Simulation summary

[rev-vdW-DF2//r2SCAN+rVV10] α-Al2O3(0001) slab with a fluorinated surface holding 15.3 F per nm², reaction Al(C2H5)* + F* + C2H6(g) → Al(C2H5)2* + HF(g) at a top Al atom (originally bonded to 3 O and 3 F), 1.37 nm² cell (remark: not checked against measurements): ΔE_uptake of the ligand = 3.43 eV